When YSc<sub>3</sub>O<sub>6</sub> (P2<sub>1</sub>/m, No. 11) is calculated with DD-r²SCANH with spin-orbit coupling, the difference between the lowest direct and fundamental band gaps (E<sub>dir</sub> − E<sub>g</sub>) in DD-r2SCANH is 0.00 eV.
When the amorphous Al<sub>2</sub>O<sub>3</sub>–Co<sub>3</sub>Au interface is calculated with DFT-r2SCAN (remark: a learned potential made the glass), the Φ<sub>m</sub> of the separated electrode is 4.53 eV and the W<sub>sep</sub> (unrelaxed) is 0.918 J m⁻².
When Cmce KO (010)/Fm-3m CaSe (100) is calculated with r²SCAN+rVV10 with HSE06 band edges, the hole barrier from KO into CaSe is -1.44 eV and the electron barrier from CaSe into KO is -0.0470 eV.
When Pt (001)/LiGaO<sub>2</sub> (010) (β-NaFeO2 type) is calculated with r²SCAN+rVV10, the interfacial distance is 2.07 Å.
When InOBr/In2Se3-oct bilayer is calculated with HSE06 with r²SCAN's spin-orbit shift, the theoretical E<sub>g</sub>(In<sub>2</sub>Se<sub>3</sub>-oct) is 1.50 eV and the theoretical E<sub>g</sub>(InOBr) is 3.65 eV.
We ran r²SCAN+rVV10 on P63/mmc Zr(0001) on I-42d AgInSe2(110) (remark: this method failed a lab check: work of separation) and found that its work of interfacial separation is 2.44 J m⁻².
We ran HSE06 + SOC on GaSb/In0.25Ga0.75As0.1875Sb0.8125 on GaSb(001) and found that its electron barrier from GaSb into In<sub>0.25</sub>Ga<sub>0.75</sub>As<sub>0.1875</sub>Sb<sub>0.8125</sub> is -0.294 eV, its hole barrier from GaSb into In<sub>0.25</sub>Ga<sub>0.75</sub>As<sub>0.1875</sub>Sb<sub>0.8125</sub> is 0.0395 eV, its theoretical E<sub>g</sub>(GaSb) is 0.589 eV and its theoretical E<sub>g</sub>(In<sub>0.25</sub>Ga<sub>0.75</sub>As<sub>0.1875</sub>Sb<sub>0.8125</sub>) is 0.335 eV.
We ran r²SCAN+rVV10 with HSE06 band edges on Immm Na<sub>2</sub>PtO<sub>2</sub> (001)/F-43m CdTe (110) and found that its hole barrier from Na<sub>2</sub>PtO<sub>2</sub> into CdTe is -0.358 eV and its electron barrier from CdTe into Na<sub>2</sub>PtO<sub>2</sub> is 1.54 eV.
We ran r²SCAN+rVV10 on I4/mmm Ba<sub>4</sub>As<sub>2</sub>O (001)/Fd-3m Si (100) and found that its shortest interatomic distance across the interface is 2.40 Å and its dipole-induced potential shift at the interface is -2.25 eV.
We ran r²SCAN+rVV10 on P4<sub>2</sub>/mnm TaO<sub>2</sub> (100)/F-43m GaN (110) (remark: this method failed a lab check: work of separation) and found that its work of interfacial separation is 1.55 J m⁻².
When P-6m2 InSe (0001)/P6/mmm Li<sub>3</sub>N (10-10) is calculated with r²SCAN+rVV10 with HSE06 band edges, the hole barrier from InSe into Li<sub>3</sub>N is -0.764 eV and the electron barrier from Li<sub>3</sub>N into InSe is -1.67 eV.
We ran HSE06 with r²SCAN's spin-orbit shift on Bi2Te3 on MoO3 (remark: unreliable, as it has next to no gap) and found that its theoretical E<sub>g</sub>(MoO<sub>3</sub>) is 3.04 eV.